DFT results

| Crystal | System | Functional | Remark | Result |
|---|---|---|---|---|
| 3C-SiC | hydrogen substitutional on carbon, relaxed off-site H, interstitial–vacancy-like configuration, defect charge +1 | HSE06 (partly with r2SCAN force constants) + T-matrix | not checked against measurements; the defect's scattering is probably a little low; a weak resonance can come from the cell's size; from a small supercell, whose images affect the defect strongly | phonon-scattering resonance frequency f_res 4.4 THz |
| gaseous IrF(CO)2 | name: dicarbonylfluoroiridium | binary-encounter-Bethe (BEB) theory on Hartree-Fock orbitals with an ωB97M-V threshold | not checked against measurements; Hartree-Fock's electronic state may differ from DFT's | 10 eV total electron ionisation (EI) cross-section 0.0308 Å²; 12 eV total electron ionisation (EI) cross-section 0.275 Å²; 15 eV total electron ionisation (EI) cross-section 1.07 Å²; 20 eV total electron ionisation (EI) cross-section 2.62 Å²; 30 eV total electron ionisation (EI) cross-section 5.97 Å²; 50 eV total electron ionisation (EI) cross-section 9.27 Å² |
| monoclinic ZrO₂(1̄11), hydroxylated (4.5 bridging OH per nm²) | reaction O-H* + Hf(NMe2)4 → O-Hf(NMe2)3* + HNMe2 (Hf(NMe2)4 = tetrakis(dimethylamido)hafnium) at a full inhibitor layer of aniline (bound by aniline + OH* → C6H6N* + H2O; 2.3 per nm²), in-plane cell area 1.33 nm², pressure of the gas 10 Pa | transition-state theory on HSE06-D3(BJ)//r2SCAN+rVV10 | not checked against measurements; from a constrained structure, not a true saddle; the top may be a constrained point on the way into the layer; with estimated vibrations | log10 of net reaction events per site per second at 150 °C, disregarding competing reactions 4.0; log10 of net reaction events per site per second at 250 °C, disregarding competing reactions 3.2; log10 of net reaction events per site per second at 350 °C, disregarding competing reactions 2.2 |
| pristine Ru(0001) | C atom (bonded to H and 2 N, and to Ru of the surface; one of 2 alike) of intact adsorbed 1,2,4-triazole, surface concentration Γ = 0.99 nm⁻² | PBEsol ΔSCF on r2SCAN+rVV10 geometries | not checked against measurements | core-level C 1s binding-energy shift (relative to C bonded to H and 2 N in gaseous triazole, 1.32 and 1.36 Å from its heavy neighbours, after adding the adsorbate-free surface's work function) -1.16 eV |
| bare Mo(110) surface | reaction MoO2Cl2 → MoO2Cl2* (between the inhibitors) at a full inhibitor layer of 1-hexyne (bound by BuCCH → C6H9* + ½ H2; 5.9 per nm²), less one molecule per cell,, supercell area of 1.54 nm² | r2SCAN+rVV10 | not checked against measurements | reaction energy before product desorption, relative to the separated reactants -2.64 eV |
| dissociation of CrO₂Cl into CrOCl and O in the gas phase | - | PBE0-D3(BJ)//ωB97X-D3(BJ) | not checked against measurements | ΔE_diss(0 K) 4.21 eV |
| polar orthorhombic (Pca21) ZrO₂ with Er on 12.5% of the cation sites and compensating vacancies on 3.12% of the O sites | zero pressure, single Zr₂₈Er₄O₆₂ SQS realization, uniform (no nucleation or domain walls) switching through the tetragonal phase | HSE06 on r2SCAN+rVV10 geometries | not checked against measurements; a more distorted form of the stress-free polar phase is lower; the reversed state isn't stable | Eb to reach the tetragonal phase 7.4 meV per formula unit |
| N_i in an m-ZrO₂(010) stack between TiN(001) electrodes with 5.5 O/nm² in excess | distance to the outermost electrode plane 0.7 Å, interface 1, sheet density 9.2×10¹³ cm⁻² | PBEsol | one site in one model | number of electrons the electrode gains from the defect, from Bader analysis -0.88; nitrogen Bader charge -0.92 e |